Calculated properties

crystal  symmetry  method  result
O5Sn2W  P2_1/c  r2SCAN with spin–orbit coupling  spin-splitting energy ΔE (VB) 0.00 meV; k-linear spin-splitting coefficient of the valence band 0.00 eV Å; SOC-induced conduction-band spin splitting 0.00 meV; linear spin-splitting coefficient of the conduction band 0.00 eV Å
Ce2N2S  P-3m1  r2SCAN with spin–orbit coupling  spin-splitting energy ΔE (VB) 0.00 meV; k-linear spin-splitting coefficient of the valence band 0.00 eV Å; SOC-induced conduction-band spin splitting 0.00 meV; linear spin-splitting coefficient of the conduction band 0.00 eV Å
In2P2O7  P21/c  r2SCAN with spin–orbit coupling  spin-splitting energy ΔE (VB) 0.00 meV; k-linear spin-splitting coefficient of the valence band 0.00 eV Å; SOC-induced conduction-band spin splitting 0.00 meV; linear spin-splitting coefficient of the conduction band 0.00 eV Å
potassium tetrachloroiodate (KICl4)  I4/mcm  r2SCAN with spin–orbit coupling  spin-splitting energy ΔE (VB) 0.00 meV; k-linear spin-splitting coefficient of the valence band 0.00 eV Å; SOC-induced conduction-band spin splitting 0.00 meV; linear spin-splitting coefficient of the conduction band 0.00 eV Å
CIPS (copper indium thiophosphate)  Cc  r2SCAN with spin–orbit coupling  spin-splitting energy ΔE (VB) 0.00 meV; k-linear spin-splitting coefficient of the valence band 0.05 eV Å; SOC-induced conduction-band spin splitting 0.00 meV
orthorhombic silicon diphosphide  Pnma  r2SCAN with spin–orbit coupling  spin-splitting energy ΔE (VB) 0.00 meV; k-linear spin-splitting coefficient of the valence band 0.00 eV Å; SOC-induced conduction-band spin splitting 0.00 meV; linear spin-splitting coefficient of the conduction band 0.00 eV Å
Br6CaCs4  R-3c  r2SCAN with spin–orbit coupling  spin-splitting energy ΔE (VB) 0.00 meV; k-linear spin-splitting coefficient of the valence band 0.00 eV Å; SOC-induced conduction-band spin splitting 0.00 meV; linear spin-splitting coefficient of the conduction band 0.00 eV Å
C12H10N6  P-1  r2SCAN with spin–orbit coupling  spin-splitting energy ΔE (VB) 0.00 meV; k-linear spin-splitting coefficient of the valence band 0.00 eV Å; SOC-induced conduction-band spin splitting 0.00 meV; linear spin-splitting coefficient of the conduction band 0.00 eV Å
BeO4RbV  Pna2_1  r2SCAN with spin–orbit coupling  spin-splitting energy ΔE (VB) 0.00 meV; SOC-induced conduction-band spin splitting 0.00 meV
BiInLa2O7  Imma  r2SCAN with spin–orbit coupling  spin-splitting energy ΔE (VB) 0.00 meV; k-linear spin-splitting coefficient of the valence band 0.00 eV Å; SOC-induced conduction-band spin splitting 0.00 meV; linear spin-splitting coefficient of the conduction band 0.00 eV Å
CsCaH2F  P4/mmm  r2SCAN with spin–orbit coupling  spin-splitting energy ΔE (VB) 0.00 meV; k-linear spin-splitting coefficient of the valence band 0.00 eV Å; SOC-induced conduction-band spin splitting 0.00 meV; linear spin-splitting coefficient of the conduction band 0.00 eV Å
Sr2AuBi  Fm-3m  r2SCAN with spin–orbit coupling  spin-splitting energy ΔE (VB) 0.00 meV; k-linear spin-splitting coefficient of the valence band 0.00 eV Å; SOC-induced conduction-band spin splitting 0.00 meV; linear spin-splitting coefficient of the conduction band 0.00 eV Å
C2H8AsNO6  P2_1/c  r2SCAN with spin–orbit coupling  spin-splitting energy ΔE (VB) 0.00 meV; k-linear spin-splitting coefficient of the valence band 0.00 eV Å; SOC-induced conduction-band spin splitting 0.00 meV; linear spin-splitting coefficient of the conduction band 0.00 eV Å
Bi2FO4Y  P4/mmm  r2SCAN with spin–orbit coupling  spin-splitting energy ΔE (VB) 0.00 meV; k-linear spin-splitting coefficient of the valence band 0.00 eV Å; SOC-induced conduction-band spin splitting 0.00 meV; linear spin-splitting coefficient of the conduction band 0.00 eV Å
C20H20Br4I2N4  P-1  r2SCAN with spin–orbit coupling  spin-splitting energy ΔE (VB) 0.00 meV; k-linear spin-splitting coefficient of the valence band 0.00 eV Å; SOC-induced conduction-band spin splitting 0.00 meV; linear spin-splitting coefficient of the conduction band 0.00 eV Å
Mg6O8Sn  Fm-3m  r2SCAN with spin–orbit coupling  spin-splitting energy ΔE (VB) 0.00 meV; k-linear spin-splitting coefficient of the valence band 0.00 eV Å; SOC-induced conduction-band spin splitting 0.00 meV; linear spin-splitting coefficient of the conduction band 0.00 eV Å